Computed values

AsAlN2 (No. 156) was studied in HSE06, where its calculated band gap equals 0.38 eV.